Calculated properties

At the a mean-field microkinetic model on rev-vdW-DF2 (worse than guessing on published processes) level, thermal atomic layer deposition of WSi2 from W(C6H6)2 followed by SiH3CH3 on the Si-terminated (112) surface of tetragonal WSi2 (doses: 10 Pa for 2 s then 100 Pa for 10 s, with 5 s purges) (remark: this model missed its lab check; the model has no sink for the precursor's carbon, so any that stays limits growth; saturation is unsure, as dense layers rebuild the surface; no growth of WSi2, with solid C favoured; that may be false, as this functional puts deposition too far uphill; the lack of growth may be false, as a ligand can't leave in the model) shows a net Si growth per cycle (200 °C) of 0.00 atoms/nm² and a net W growth per cycle (200 °C) of 0.00 atoms/nm². According to a mean-field microkinetic model on optB88-vdW//rev-vdW-DF2 (worse than guessing on published processes), thermal ALD of TiSi2 on Si-terminated C49-TiSi2(021) (axes a < c < b) from Ti(N(CH3)2)4, then Si2H6 (doses: 10 Pa for 2 s then 100 Pa for 10 s, with 5 s purges) (remark: this model missed its lab check; the model has no sink for the precursor's carbon, so any that stays limits growth; no growth of TiSi2, with solid C favoured; that may be false, as this functional puts deposition too far uphill) has a net Si growth per cycle (100 °C) of 0.00 atoms/nm² and a net Ti growth per cycle (100 °C) of 0.00 atoms/nm².